First-principles data

r2SCAN meta-GGA gives Pb/ZnTe(001) an areal energy density of the interface of 0.32 J m-2. r2SCAN meta-GGA predicts that NiSi2/Si(001), with segregated Y has an areal energy density of the interface of 0.20 J m-2. r2SCAN meta-GGA gives Os/GaN(000-1) an areal energy density of the interface of 2.89 J m-2. r2SCAN meta-GGA gives Pt/InP(001) an areal energy density of the interface of -0.88 J m-2. r2SCAN meta-GGA predicts that RhGa/Si(110) has an areal energy density of the interface of 0.15 J m-2. r2SCAN meta-GGA predicts that Hf2Au/AlAs(001) has an areal energy density of the interface of 0.61 J m-2. r2SCAN meta-GGA gives TaB/α-Ga2O3(11-20) an areal energy density of the interface of 0.60 J m-2. r2SCAN meta-GGA predicts that ZrN on InAlP2(001) has an areal energy density of the interface of 1.22 J m-2. r2SCAN meta-GGA predicts that NiAl on CdTe(001) has an areal energy density of the interface of 1.33 J m-2. r2SCAN meta-GGA predicts that BaGe on α-Ga2O3(0001) has an areal energy density of the interface of -1.92 J m-2. r2SCAN meta-GGA gives YIr2/AlN(0001) an areal energy density of the interface of 1.67 J m-2. r2SCAN meta-GGA gives LaCu2/ZnSe(110) an areal energy density of the interface of -1.35 J m-2. r2SCAN meta-GGA gives CoGa3/InAlAs2(001) an areal energy density of the interface of 0.79 J m-2. r2SCAN meta-GGA gives YB2/AlGaN2(10-10) an areal energy density of the interface of 1.08 J m-2. r2SCAN meta-GGA gives NbSn2/AlN(000-1) an areal energy density of the interface of 2.05 J m-2. r2SCAN meta-GGA gives V2Ga5 on Si(001) an areal energy density of the interface of 1.08 J m-2. r2SCAN meta-GGA predicts that TiAl/GaSb(001) has an areal energy density of the interface of 0.70 J m-2. r2SCAN meta-GGA gives TiNi on β-Ga2O3(100) an areal energy density of the interface of -3.02 J m-2. r2SCAN meta-GGA predicts that GdSi/Si(001), with segregated Pt has an areal energy density of the interface of 0.48 J m-2. r2SCAN meta-GGA gives RhIn on Ga2AsP(001) an areal energy density of the interface of 0.88 J m-2. r2SCAN meta-GGA predicts that MoIr/GaAs(110) has an areal energy density of the interface of 1.24 J m-2. r2SCAN meta-GGA predicts that MgAg/Si(111) has an areal energy density of the interface of 0.66 J m-2. r2SCAN meta-GGA predicts that ScSi on ZnO(0001) has an areal energy density of the interface of -5.01 J m-2. r2SCAN meta-GGA gives ErGa3 on 3C-SiC(001) an areal energy density of the interface of 1.66 J m-2.